First-principles data

Crystal	System	Method	Remark	Result
N2 adsorbed on Si-terminated NbSi2(10-12) precovered with 5.9 N per nm²	1.53 nm² cell	rev-vdW-DF2	the surface itself rearranges; the layer rearranges into a lower form than its reference	q_ads (Bader) -2.29 e; work function shift upon adsorption 0.07 eV; highest harmonic vibrational frequency of the adsorbate 946 cm-1
SiHOC(CH3)(CHC(CH3)(O))/Ir(100)	-	rev-vdW-DF2	-	q_ads (Bader) 0.32 e; ΔΦ upon adsorption (1 adsorbate per 1.19 nm²) -0.68 eV; highest harmonic vibrational frequency of the adsorbate 3044 cm-1
CH3CH2I adsorbed on Rh(111) precovered with 3.0 PF3 per nm²	1.01 nm² cell	rev-vdW-DF2	-	q_ads (Bader) 0.33 e; work function shift upon adsorption -0.82 eV; highest harmonic vibrational frequency of the adsorbate 3046 cm-1
RhF6 on the Si-terminated RhSi(011) surface (MnP type, axes b < a < c) with a precoverage of 12.6 H per nm²	periodic surface cell of 1.58 square nanometres	rev-vdW-DF2	it may split as it lands	q_ads (Bader) -2.06 e; work function shift upon adsorption 1.51 eV; highest harmonic vibrational frequency of the adsorbate 624 cm-1
CH3 adsorbed on the Ru(10-15) surface with 1.8 preadsorbed EtCp ligands per nm²	periodic surface cell of 1.69 square nanometres	rev-vdW-DF2	-	q_ads (Bader) -0.32 e; work function shift upon adsorption -0.09 eV; highest harmonic vibrational frequency of the adsorbate 2990 cm-1